CsBiSTe (space group #160) by Hartree-Fock => volume 39 Å³ per atom